Computed values

amorphous In-Ga-Zn oxide (In:Ga:Zn = 5:1:3), O atom (bonded to 2 In and 2 Zn; to 2 In and 3 Zn without the defect; 2.72 Å from the defect) at an O vacancy holding one H (charge -1; as H on metal; the missing O was bonded to 3 In and 1 Zn; nearest metals In at 1.9 Å, Zn at 2.3 Å, In at 2.3 Å, In at 2.5 Å and In at 3.7 Å); DFT-r2SCAN (remark: not checked against measurements; a learned potential made the glass; it may ionize in a larger cell; metals trap two of the electrons, and in HSE06 such forms are almost never as stable as charge +1; without the cell's charged background, about 0.2 eV higher per unit of positive charge; with the core hole its sign may differ); initial-state O 1s binding-energy shift (relative to its element's mean in the defect-free film): -0.55 eV; initial-state O 1s binding-energy shift (relative to the same atom without the defect): -0.32 eV
clean W(100) surface, one impact of a neutral 15 eV He atom, normal incidence, impact parameters 0.81 Å to top-layer W and 1.67 Å to W at depth 1.5 Å, slab at 0 K, depth measured from the topmost host atom, positive inward; r²SCAN molecular dynamics (remark: one trajectory, not a mean); kinetic energy of the slab (at 76.4 fs): 0.30 eV
zinc blende cadmium sulfide [F$\bar{4}$3m], As$_{\mathrm{Cd}}$ defect; HSE06 + a hydrogenic model with r²SCAN's band mass; transition level above valence band (+1/0): 2.08 eV; transition level below conduction band (+1/0): 0.03 eV
germanium (Ge), F$_{\mathrm{i}}$–H$_{\mathrm{i}}$ center, at the measured lattice, charge 0, C3v symmetry, local vibrational mode: the 3rd highest of 3, a bend or wag of H across its bonds to Ge and Ge, 2-fold degenerate; DFT-r2SCAN (remark: the structure may be metastable in r2SCAN); share of the mode's kinetic energy (on the defect's H): 0.91
bare Mo(110) vs. hydroxylated m-ZrO$_2$($\bar{1}$11), σ(μ-OH) = 4.5 nm⁻², initial uptake of MoO2Cl2 after the inhibitor acetylacetone (enol) (100 Pa; a layer with a one-molecule gap in each cell wherever it stays), gas-phase precursor at a pressure of 10 Pa; transition-state theory on optB88-vdW//r²SCAN+rVV10 (no better than guessing on published processes) (remark: r2SCAN+rVV10 missed its lab check on sticking probabilities; first steps on ideal surfaces, not a film's selectivity; this approach missed its lab check on selectivity; uptake on Mo(110) may be too high; uptake on ZrO2 is rough); log10 of the uptake rate on Mo(110) over that on ZrO2 (250 °C): 0.0; log10 of the uptake rate on Mo(110) over that on ZrO2 (400 °C): 0.0
vacuum-separated ZrO$_2$ (001) slab containing 6 cation planes and constructed from the tetragonal structure (space group P42/nmc), 3.6 × 3.6 × 5.2 Å cell setting, -1.5% equibiaxial strain, adsorbate-free; r²SCAN+rVV10 (remark: not checked against measurements); effective coordination number in cation layer 1 (counted from the surface, mean of both faces): 4.6; effective coordination number in cation layer 2 (counted from the surface, mean of both faces): 5.8; effective coordination number in cation layer 3 (counted from the surface, mean of both faces): 6.25
polar orthorhombic (Pca21) ZrO2 with Ge on 6.25% of the cation sites, (111) film at +1% biaxial strain, one quasi-random Zr30Ge2O64 cell, lowest unconstrained path found for polarization reversal in 32 formula units; HSE06 on r²SCAN+rVV10 geometries; calculated band gap (at the transition state): 5.7 eV
amorphous InGaZnO$_4$ (a-InGaZnO$_4$), O atom (bonded to 1 In, 2 Ga and 1 Zn; 2.58 Å from the defect) at an O vacancy holding one H (charge -1; as H on metal; the missing O was bonded to 1 In, 1 Ga and 1 Zn; nearest metals In at 1.5 Å, Ga at 1.6 Å, Ga at 2.6 Å, Ga at 3.5 Å and Ga at 3.6 Å); HSE06 on r²SCAN geometries (remark: such values missed their lab check; a learned potential made the glass; the structure isn't a minimum in HSE06; metals trap two of the electrons, and in HSE06 such forms are almost never as stable as charge +1); quadrupole coupling C_Q of ¹⁷O: 2.89 MHz